Computed values

V3FeAl2C2 (P3m1), +2% biaxial strain in the (0001) plane by r²SCAN → volume per atom 11.9 Å³/atom
Mg1 S3 Te3 Zn5 (No. 156) by PET-OMAD-S+D3(BJ) (machine-learned potential) → heat of formation -0.64 eV atom⁻¹
Hf2Si (I4/mcm) by TPSS → computed bandgap 0.00 eV
C1 Ga2 Hf2 (No. 166) by GGA-PBEsol → volumetric mass density 9.940 g/cm³, average distance from each atom to its closest neighbor 2.319 angstrom, a 3.232 angstrom, c-axis lattice parameter 28.17 angstrom, average Ga-site bond length (10 nearest neighbors) 3.057 angstrom
Al2 Co3 Ir2 Pt1 (No. 47) by r²SCAN → heat of formation -0.38 eV atom⁻¹
Au4 Pd4 Zr1 (No. 139) by r²SCAN → heat of formation -0.42 eV atom⁻¹
As5 Ga7 Sb2 (No. 160) by GGA-PBEsol → heat of formation -0.23 eV atom⁻¹
Cd1 Pt2 Sc1 (No. 123), same cell size and shape as ScPt2Zn by MACE-MPA-0 (machine-learned potential) → polycrystalline shear modulus in the Voigt-Reuss-Hill approximation 57.75 GPa, VRH-averaged elastic modulus E 159.9 GPa, second-order elastic constant C11 258.2 GPa, second-order elastic constant C12 241.4 GPa, second-order elastic constant C13 180.7 GPa, second-order elastic constant C33 362.3 GPa